DFT results

With r2SCAN, we obtain for an unsupported (110) film with a thickness of 3.11 nm, made of CuAl2 intermetallic (I4/mcm, tetragonal) (ordered hydrogen adsorption at 4.9 atoms/nm² on the upper face of a slab of 29 atomic planes, each side ending in Al initially 1.35 Å from the Al plane beneath, conduction along [001] at 300 K, decomposed by atomic-sphere weights) a G_layer/G_total (ballistic, layer 18 from the top, Al) of 1.6 %, a G_layer/G_total (ballistic, layer 19 from the top, Cu) of 8.1 %, a G_layer/G_total (ballistic, layer 20 from the top, Al) of 1.5 %, a G_layer/G_total (ballistic, layer 21 from the top, Al) of 3.3 %, a G_layer/G_total (ballistic, layer 22 from the top, Al) of 1.5 % and a G_layer/G_total (ballistic, layer 23 from the top, Cu) of 7.7 %. With r2SCAN, we obtain for a free-standing 4.88 nm thick (100) film of PtAl (P213) (40 atomic layers, both faces Al/Pt-terminated and cut 0.92 Å above the next Al/Pt layer, 300 K, current along the more conductive in-plane <100> axis, by projection on atomic spheres) a layer-resolved ballistic conductance fraction (layer 7 from the top, mixed Al–Pt plane) of 1.9 %, a layer-resolved ballistic conductance fraction (layer 8 from the top, mixed Al–Pt plane) of 1.9 %, a layer-resolved ballistic conductance fraction (layer 9 from the top, mixed Al–Pt plane) of 1.7 %, a layer-resolved ballistic conductance fraction (layer 10 from the top, mixed Al–Pt plane) of 1.9 %, a layer-resolved ballistic conductance fraction (layer 11 from the top, mixed Al–Pt plane) of 1.8 % and a layer-resolved ballistic conductance fraction (layer 12 from the top, mixed Al–Pt plane) of 1.9 %. Calculations on a free-standing 1.1 nm thick (111) film of OsSi (Pm-3m) (13 atomic layers, both faces Si-terminated, 300 K, current along [10-1], by projection on atomic spheres) with r2SCAN yield a G_layer/G_total (ballistic, layer 1 from the top, Si) of 2.9 %, a G_layer/G_total (ballistic, layer 2 from the top, Os) of 18.4 %, a G_layer/G_total (ballistic, layer 3 from the top, Si) of 2.7 %, a G_layer/G_total (ballistic, layer 4 from the top, Os) of 11.9 %, a G_layer/G_total (ballistic, layer 5 from the top, Si) of 2.3 % and a G_layer/G_total (ballistic, layer 6 from the top, Os) of 10.1 %. Calculations on an unsupported (10-10) film with a thickness of 0.83 nm, made of Al3Ir intermetallic (P6_3/mmc, hexagonal) (7 atomic planes, both outermost planes Al, [1-210] transport at 300 K, from projections onto atom-centered spheres) with r2SCAN yield a G_layer/G_total (ballistic, layer 7 from the top, Al) of 8.0 %. Calculations on an unsupported (110) film with a thickness of 1.13 nm, made of cobalt silicide (CoSi2) (Fm-3m, cubic) (6 atomic layers thick, top surface covered by an ordered hydrogen overlayer at 5 atoms nm⁻², T = 300 K, current ∥ [1-10], from atomic-sphere projections) with r2SCAN yield a layer-resolved ballistic conductance fraction (layer 6 from the top, mixed Co–Si plane) of 22.8 %. Calculations on a free-standing 1.45 nm thick (010) film of PtSi (Pnma) (8 atomic layers, 300 K, current along [100], by projection on atomic spheres) with r2SCAN yield a layer-resolved ballistic conductance fraction (layer 1 from the top, mixed Pt–Si plane) of 16.2 %, a layer-resolved ballistic conductance fraction (layer 2 from the top, mixed Pt–Si plane) of 12.0 %, a layer-resolved ballistic conductance fraction (layer 3 from the top, mixed Pt–Si plane) of 11.3 % and a layer-resolved ballistic conductance fraction (layer 4 from the top, mixed Pt–Si plane) of 10.5 %. Calculations on a free-standing 1.21 nm thick (110) film of Rh (Fm-3m) (9 atomic layers, with 9.8 F atoms/nm² adsorbed in an ordered layer on the top face, 300 K, current along [1-10], by projection on atomic spheres) with r2SCAN (remark: magnetic here, unlike the bulk, perhaps spuriously; functionals differ widely on its moments) yield a G_ads/G_total (ballistic, adsorbed F) of 1.4 %, a fraction of the ballistic conductance carried by layer 1 from the top of 11.2 %, a fraction of the ballistic conductance carried by layer 2 from the top of 12.6 %, a fraction of the ballistic conductance carried by layer 3 from the top of 11.1 %, a fraction of the ballistic conductance carried by layer 4 from the top of 9.9 % and a fraction of the ballistic conductance carried by layer 5 from the top of 10.6 %. With r2SCAN, we obtain for an unsupported (10-11) film with a thickness of 0.67 nm, made of Ti (P6_3/mmc, hexagonal) (thickness 6 atomic layers, titanium outermost on each face, cut 0.37 Å above the subsurface layer, 300 K, current flow in the [1-210] direction, resolved by atomic-sphere projection) (remark: magnetic here, unlike the bulk, perhaps spuriously; functionals differ widely on its moments; very sensitive to the Fermi level) a fraction of the ballistic conductance carried by layer 1 from the top of 16.7 %, a fraction of the ballistic conductance carried by layer 2 from the top of 19.4 %, a fraction of the ballistic conductance carried by layer 3 from the top of 13.8 %, a fraction of the ballistic conductance carried by layer 4 from the top of 13.8 %, a fraction of the ballistic conductance carried by layer 5 from the top of 19.5 % and a fraction of the ballistic conductance carried by layer 6 from the top of 16.8 %. Calculations on an unsupported (10-10) film with a thickness of 2.98 nm, made of Co (P6_3/mmc, hexagonal) (thickness 28 atomic layers, cobalt outermost on each face, cut 0.71 Å above the subsurface layer, 300 K, current flow in the [1-210] direction, resolved by atomic-sphere projection) with PBEsol (remark: a lower magnetic state may have been missed) yield a fraction of the ballistic conductance carried by layer 7 from the top of 3.4 %, a fraction of the ballistic conductance carried by layer 8 from the top of 3.6 %, a fraction of the ballistic conductance carried by layer 9 from the top of 3.5 %, a fraction of the ballistic conductance carried by layer 10 from the top of 3.5 %, a fraction of the ballistic conductance carried by layer 11 from the top of 3.5 % and a fraction of the ballistic conductance carried by layer 12 from the top of 3.6 %. Calculations on an unsupported (100) film with a thickness of 1.73 nm, made of niobium arsenide (NbAs) (I4_1md, tetragonal) (10-layer slab at 300 K, current in the [010] direction, from site projections within atomic spheres) with r2SCAN (remark: magnetic here, unlike the bulk, perhaps spuriously; functionals differ widely on its moments) yield a layer-resolved ballistic conductance fraction (layer 7 from the top, mixed Nb–As plane) of 5.7 %, a layer-resolved ballistic conductance fraction (layer 8 from the top, mixed Nb–As plane) of 8.9 %, a layer-resolved ballistic conductance fraction (layer 9 from the top, mixed Nb–As plane) of 10.2 % and a layer-resolved ballistic conductance fraction (layer 10 from the top, mixed Nb–As plane) of 19.3 %. Calculations on an unsupported (010) film with a thickness of 1.24 nm, made of titanium silicide (TiSi2) (Fddd, orthorhombic) (a < b < c setting, 18 atomic layers, Si-terminated on both faces with the cut 0.72 Å above the next Ti layer, ordered F adlayer of 4.9 atoms/nm² on the top face, 300 K, current along [100], projected onto atomic spheres) with r2SCAN yield a G_layer/G_total (ballistic, layer 6 from the top, Si) of 1.5 %, a G_layer/G_total (ballistic, layer 7 from the top, Si) of 1.1 %, a G_layer/G_total (ballistic, layer 8 from the top, Ti) of 11.0 %, a G_layer/G_total (ballistic, layer 9 from the top, Si) of 1.4 %, a G_layer/G_total (ballistic, layer 10 from the top, Si) of 1.3 % and a G_layer/G_total (ballistic, layer 11 from the top, Ti) of 13.3 %. Calculations on a suspended 1.94 nm diameter [110]-oriented nanowire of NiAl intermetallic (Pm-3m, cubic) (wire stoichiometry Al51Ni51, 102-atom 1D unit cell, axial current, 300 K, resolved by projection on spheres around the atoms) with r2SCAN yield a proportion of the total ballistic conductance G_bal on atoms with reduced coordination of 44.0 %. With r2SCAN, we obtain for an unsupported (111) film with a thickness of 2.92 nm, made of tantalum nitride (TaN) (Fm-3m, cubic) (23 atomic planes, both outermost planes Ta, [10-1] transport at 300 K, from projections onto atom-centered spheres) a G_layer/G_total (ballistic, layer 1 from the top, Ta) of 5.9 %, a G_layer/G_total (ballistic, layer 2 from the top, N) of 1.4 %, a G_layer/G_total (ballistic, layer 3 from the top, Ta) of 6.2 %, a G_layer/G_total (ballistic, layer 4 from the top, N) of 1.3 %, a G_layer/G_total (ballistic, layer 5 from the top, Ta) of 7.8 % and a G_layer/G_total (ballistic, layer 6 from the top, N) of 1.3 %. Calculations on an unsupported (111) film with a thickness of 3.02 nm, made of ScAl intermetallic (Pm-3m, cubic) (31 atomic planes, both outermost planes Al, [10-1] transport at 300 K, from projections onto atom-centered spheres) with r2SCAN yield a G_layer/G_total (ballistic, layer 7 from the top, Al) of 0.4 %, a G_layer/G_total (ballistic, layer 8 from the top, Sc) of 6.0 %, a G_layer/G_total (ballistic, layer 9 from the top, Al) of 0.4 %, a G_layer/G_total (ballistic, layer 10 from the top, Sc) of 7.0 %, a G_layer/G_total (ballistic, layer 11 from the top, Al) of 0.6 % and a G_layer/G_total (ballistic, layer 12 from the top, Sc) of 7.0 %. With r2SCAN, we obtain for an unsupported (100) film with a thickness of 1.75 nm, made of cobalt silicide (CoSi) (P2_13, cubic) (32-atomic-layer slab, both sides Co/Si-terminated and cleaved 0.87 Å above the next Co/Si plane, top side covered by an ordered H overlayer (5.2 atoms nm⁻²), at 300 K, current parallel to the more conductive in-plane <100> axis, atomic-sphere projection) (remark: magnetic here, unlike the bulk, perhaps spuriously; functionals differ widely on its moments) a G_layer/G_total (ballistic, layer 6 from the top, Si) of 0.3 %, a G_layer/G_total (ballistic, layer 7 from the top, Si) of 0.4 %, a G_layer/G_total (ballistic, layer 8 from the top, Co) of 8.0 %, a G_layer/G_total (ballistic, layer 9 from the top, Co) of 6.3 %, a G_layer/G_total (ballistic, layer 10 from the top, Si) of 0.4 % and a G_layer/G_total (ballistic, layer 11 from the top, Si) of 0.3 %. Calculations on an unsupported (001) film with a thickness of 0.39 nm, made of tungsten nitride (W2N) (I4_1/amd, tetragonal) (N = 6 layers, W-terminated both sides (cleaved 0.14 Å above the next N layer), T = 300 K, current along the better-conducting in-plane <100> axis, resolved by projection on atomic spheres) with r2SCAN yield a G_layer/G_total (ballistic, layer 1 from the top, W) of 33.0 %, a G_layer/G_total (ballistic, layer 2 from the top, N) of 2.9 % and a G_layer/G_total (ballistic, layer 3 from the top, W) of 14.1 %.